DFT (r2SCAN) run on monoclinic tungsten(IV) oxide [P2₁/c, #14] finished: W-site bond length averaged over the 7 nearest neighbours = 2.078 Å